Q: What does DFT (PBEsol) give for BaB2PbO6 [R-3]?
A: The effective mass of electrons is 0.83 m_0.

Q: What does DFT (r2SCAN) give for HgMg<sub>2</sub>S<sub>2</sub>Te [Imm2]?
A: The effective mass of electrons is 0.21 m_0.

Task: estimate the DFT (PBEsol) result for LiNb13O33 [C2/m] (+1.5% shear strain between [100] and [010]) (remark: doubtful: the cells may differ in a second way, such as a distortion that only some of them made, so their differences needn't come from the stated change).
Answer: effective mass of electrons 0.83 m_0

Task: estimate the DFT (PBEsol) result for Ba<sub>2</sub>GeS<sub>2</sub>Se<sub>2</sub> [P2<sub>1</sub>/m].
Answer: effective mass of electrons 0.54 m_0

Q: What does rSCAN give for Li<sub>2</sub>MgSnTe<sub>4</sub> [I-4] (remark: doubtful)?
A: The effective mass of electrons is 0.61 m_0.

Q: What does DFT (PBEsol) give for Al<sub>6</sub>AsP<sub>5</sub> [Cm] (ε_[001] = +1%, uniaxial)?
A: The effective mass of electrons is 0.32 m_0.

Task: estimate the DFT (PBEsol) result for Al<sub>3</sub>GaN<sub>3</sub>P [Cm] (remark: doubtful: the gap is so narrow that the bands may be inverted).
Answer: effective mass of electrons 0.23 m_0

Task: estimate the DFT (r2SCAN) result for Cd<sub>4</sub>HgS<sub>3</sub>Se<sub>2</sub> [Imm2] (lattice fixed to that of HgZn<sub>4</sub>S<sub>3</sub>Se<sub>2</sub>).
Answer: effective mass of electrons 0.12 m_0

Task: estimate the rVV10 result for C<sub>20</sub>H<sub>10</sub>N<sub>2</sub> [P-1] (under 4.5 GPa pressure) (remark: doubtful: the cell isn't fully relaxed).
Answer: effective mass of electrons 2.03 m_0

Task: estimate the rev-vdW-DF2 result for W3Se2Te4 [P3m1].
Answer: effective mass of electrons 0.45 m_0

Q: What does DFT (r2SCAN) give for C<sub>6</sub>H<sub>7</sub>NSe<sub>3</sub> [P2<sub>1</sub>/m]?
A: The effective mass of electrons is 1.77 m_0.

Q: What does DFT (r2SCAN) give for PdSnF6 [R-3m]?
A: The effective mass of electrons is 0.57 m_0.

Q: What does TM give for Hf<sub>2</sub>S<sub>5</sub>SeTi [Cm] (remark: doubtful)?
A: The effective mass of electrons is 0.61 m_0.

Task: estimate the TASK result for bcc Ar [Im-3m].
Answer: effective mass of electrons 0.61 m_0
In the lab, Ar (solid, Fm-3m) shows an electron mass of 0.45 m_e (from Wannier series of CH3I impurity, impurity exciton spectra).

Task: estimate the rev-vdW-DF2 result for O<sub>6</sub>Pt<sub>2</sub>Sn [C2/m] (strained +3% in shear between [001] and [010]) (remark: doubtful).
Answer: effective mass of electrons 1.18 m_0

Q: What does r2SCAN+D4 give for C<sub>14</sub>H<sub>8</sub>S<sub>2</sub> [P2<sub>1</sub>/c] (lattice fixed to that of C<sub>14</sub>H<sub>8</sub>Se<sub>2</sub>) (remark: doubtful)?
A: The effective mass of electrons is 2.65 m_0.

Task: estimate the SCAN+rVV10 result for LaCuOS [P4/nmm].
Answer: effective mass of electrons 0.59 m_0

Q: What does r2SCAN-L give for KTaO3 [Pm-3m] (+0.5% biaxial strain in the (110) plane)?
A: The effective mass of electrons is 0.43 m_0.
Measurements on unstrained KTaO3 (perovskite, Pm-3m) find an electron mass of 0.8 m_e (density-of-states, Seebeck coefficient).

Q: What does DFT (r2SCAN) give for zircon-type O<sub>4</sub>VYb?
A: The effective mass of electrons is 1.19 m_0.

Task: estimate the rVV10 result for C<sub>4</sub>Cl<sub>3</sub>CoO<sub>4</sub>Si [R3] (ε_[11-20] = -1.5%, uniaxial).
Answer: effective mass of electrons 3.50 m_0

Q: What does DFT (LDA) give for GeLi<sub>8</sub>O<sub>8</sub>Sn [Amm2]?
A: The effective mass of electrons is 0.59 m_0.

Q: What does PBEsol+D3(BJ) give for C10H14N4O3 [P-1]?
A: The effective mass of electrons is 1.68 m_0.

Q: What does mBJ give for CuBSSe [Cc]?
A: The effective mass of electrons is 0.44 m_0.

Task: estimate the DFT (LDA) result for O<sub>8</sub>Pb<sub>3</sub>Sb<sub>2</sub> [C2/m] ((001) biaxial strain, ε = -3%).
Answer: effective mass of electrons 0.39 m_0